compound	symmetry	case	lab value	theory	remark	ionization potential [eV]
LiMgCl2Br(001) surface	P21/m	film thickness 9.0 Å	-	DFT-PBEsol	-	7.79
WMo2S5Te	-	isolated sheet	-	hybrid DFT (HSE06)	doubtful	5.59
ZnGePAs	Cc	(010) surface, 15.7 Å film	-	DFT-PBEsol	-	5.07
SrScCuSeTe2(110) surface	Cmcm	film thickness 4.0 Å	-	rev-vdW-DF2	-	4.82
Th2S2SeH2	-	substitutional Ce on the Th site (Ce_Th) in a sheet, 25% Ce substitution	-	hybrid DFT (HSE06)	doubtful	7.88
chromium oxide (Cr2O3)	Immm	(010) surface, film thickness 7.7 Å	-	hybrid DFT (HSE06)	not the ground state	5.74
barium magnesium fluoride (Ba2MgF6)	-	(100) surface slab, thickness ≈ 8 Å, indices referred to the ordered cell	-	N12	-	7.26
CsRbAuCl	R3m	(11-20) surface, 9.6 Å film	-	DFT-PBEsol	-	4.63
magnesium oxide (MgO)	P63mc	(11-20) surface, film thickness 8.1 Å	MgO (Fm-3m): ionisation energy 6.7 eV (MIES)	DFT (LDA)	-	5.82
KAsSeO6(11-20) surface	P312	film thickness 4.8 Å	-	MS-B86bl	-	6.58
Cu2GeSTe2(100) surface	Imm2	film thickness 4.2 Å	-	r²SCAN+SOC	-	4.85
CaGeO3	R-3	(11-20) surface, 7.7 Å film	-	vdW-DF3-opt2	-	6.20
calcium bismuth oxide (CaBi2O4)	C2/m	(001) surface, film thickness 18.3 Å	-	WC	-	5.51
silver cadmium gallium oxide (AgCd2GaO4)	I-42m	(100) surface, film thickness 5.1 Å	-	DFT (LDA)	-	6.55
strontium magnesium selenide (SrMgSe2)	R-3m	(10-10) surface, film thickness 9.5 Å	-	hybrid DFT (HSE06)	doubtful: the cells may differ in a second way, such as a distortion that only some of them made, so their differences needn't come from the stated change	4.88
EuVO4	I41/a	(001) surface, 11.3 Å film	-	hybrid DFT (HSE06)	-	8.21
baddeleyite (ZrO2)	-	(110) surface, film thickness 10.9 Å	-	DFT-PBEsol	-	5.91
Ga3N2P(11-20) surface	P3m1	film thickness 8.5 Å	-	r²SCAN+D3(BJ)-ATM	-	5.06
MgBi2Te4	R-3m	sheet, 2 layers	-	DFT (LDA)	-	5.15
Pb2CdS3	Imm2	(100) surface, 8.4 Å film	-	SCAN+rVV10	-	5.03
beryllium phosphide (BeP2)	C2/c	(001) surface, film thickness 11.2 Å	-	HISS	-	5.00
HgZnSeTe(100) surface	Pmn21	film thickness 4.3 Å	-	DFT (r2SCAN)	-	5.66
Si7C(100) surface	I-42m	film thickness 10.3 Å	-	DFT-PBEsol	-	4.77
NiAs-type MgSe	P63/mmc	(11-20) surface, 11.5 Å film	-	BEEF-vdW	-	6.13
HfTi2SiO8	Cmm2	(010) surface, 9.7 Å film	-	rMS-RPBEl	-	6.80
Sr2Au2PAs(11-20) surface	P-6m2	film thickness 8.8 Å	-	optB88-vdW	-	3.95
As2O3	C2	isolated sheet, 2 monolayers	-	BEEF-vdW	-	6.18
indium gallium aluminum antimonide (In2GaAl2Sb5)	I-4m2	(100) surface, film thickness 6.7 Å	-	DFT (r2SCAN)	-	4.85
cadmium zinc sulfide (CdZnS2)	P-4m2	(100) surface, film thickness 17.7 Å	-	MS-B86bl	-	5.91
Sc3GaN4	C2/m	(010) surface, 6.2 Å film	-	HSE12+SOC	-	4.62
CdAs2	P41212	(001) surface, 20.6 Å film	-	hybrid DFT (HSE06)	-	4.89
LaPTe	-	(010) surface slab, film thickness ~8 Å, plane indexed on the ordered lattice, Se replacing the outermost Te atoms	-	DFT (r2SCAN)	-	4.25